According to GGA-PBEsol, Sc at the Ta position (ScTa) in Ru3NbTaTi (No. 99) (on 1 of 4 sublattice sites) has a density of states within about 0.4 eV of the Fermi level of 0.767 states/eV per atom. According to vdW-DF-cx, La at the Hf position (LaHf) (site 1 of 2) in SnHfS4 (No. 156) (on 1 of 6 sublattice sites) (remark: doubtful) has a net spin moment of the cell of 0.375 μB and a largest spin moment on one atom of 0.091 μB. According to HSE06, the (001) Nb4O5 surface (No. 137) (4.8 Å thick film) (remark: doubtful: it includes the strain energy of another functional's geometry) has a surface energy of 2.1 J/m². At the GGA-PBEsol level, the (110) CoMoVTi surface (No. 99) (8.5 Å thick film) shows a surface energy of 2.5 J/m². According to HSE06, the (110) Al2Fe3B2 surface (No. 65) (5.7 Å thick film) has a density of states within about 0.2 eV of the Fermi level of 0.194 states/eV per atom, a spin polarisation near the Fermi level of 24.10 % and a largest spin moment on one atom of 2.875 μB. According to r²SCAN, S at the O position (SO) in Al2Ca6O (No. 12) (on 1 of 4 sublattice sites) has a density of states within about 0.4 eV of the Fermi level of 0.703 states/eV per atom. According to vdW-DF3-opt1, TiZr2SiO8 (No. 35) has a calculated widest gap near the Fermi level of 2.177 eV and a calculated gap between filled and empty levels of 2.177 eV. At the GGA-PBEsol level, C at the N position (CN) (next to 6 Ti) in SnTiScN (No. 164) (on 1 of 8 sublattice sites) shows a substitution energy of 1.5 eV. At the GGA-PBEsol level, the (010) PdSr2Ge2 surface (No. 12) (8.8 Å thick film) shows a density of states within about 0.2 eV of the Fermi level of 0.484 states/eV per atom. At the PET-OMAD-S (machine-learned potential) level, Zn at the Al position (ZnAl) (site 2 of 3) in Al3In2P5 (No. 8) (on 1 of 9 sublattice sites) shows a substitution energy of 1.1 eV. At the HSE12s level, Zn at the Ga position (ZnGa) in Al4GaAs2Sb3 (No. 160) (Zn doping level: 25%) (remark: doubtful) shows a calculated widest gap near the Fermi level of 0.754 eV, a net spin moment of the cell of 0.000 μB and a largest spin moment on one atom of 0.000 μB. According to HSE06+D3(BJ), a neutral Se vacancy (4-fold site) in YSnSe2O (P4/nmm) (30-atom cell, from the pure elements) (remark: doubtful: it includes the strain energy of another functional's geometry) has a defect formation energy of 1.7 eV. According to TM, Hf at the Ta position (HfTa) in AlCoIrTa (No. 99) (on 1 of 8 sublattice sites) (remark: doubtful: it includes the strain energy of another functional's geometry) has a substitution energy of -0.2 eV. At the GGA-PBEsol level, the (110) surface of ScZrZn2 (P4/mmm) (4.6 Å film) shows a work function of 3.6 eV. At the r²SCAN level, Al3Ga3PAs5 (No. 6) shows a lattice constant a of 6.900 Å, a lattice constant b of 3.988 Å and a lattice constant c of 9.761 Å. According to BLYP+D3(BJ), the (100) BiMgCs surface (No. 129) (12.5 Å thick film) (remark: doubtful: it includes the strain energy of another functional's geometry) has a surface energy of 0.6 J/m². According to r²SCAN, a (100) slab of Zn5Au2Co (around 8 Å in thickness, indices relative to the ordered structure's axes) has a work function of 4.4 eV. At the LDA level, a two-dimensional crystal of AuPS2 (No. 6) (3 layers thick) (remark: doubtful) shows an electron affinity of 4.3 eV. According to GGA-PBEsol, the (010) Ga5Co6Fe surface (No. 65) (18.1 Å thick film) has a work function of 4.9 eV. According to MACE-MPA-0 (machine-learned potential), Sc5Co4Pd (P4/mmm) has a volume of 16 Å³ per atom. At the GGA-PBEsol level, the (001) IrNbB3 surface (No. 63) (9.5 Å thick film) shows a work function of 5.2 eV. At the r2SCAN+SOC level, Pt at the Cu position (PtCu) (next to 4 Al, 1 Cu and 3 Ni) in Al2Cu3Ni3 (No. 160) (on 1 of 12 sublattice sites) (remark: doubtful: it includes the strain energy of another functional's geometry) shows a substitution energy of -0.9 eV. According to r²SCAN, NbRb2Br2I4 (No. 12) (remark: doubtful: a missing or small moment may come from starting with too little spin, or none) has a density of states within about 0.2 eV of the Fermi level of 1.001 states/eV per atom. According to r²SCAN, a neutral missing In atom (VIn) in InMnHfS3 (No. 63) (36-atom supercell) (remark: not the ground state) has a mean outward shift of the defect site's first shell of neighbours of -0.022 Å and a largest shift of a host atom of 0.275 Å.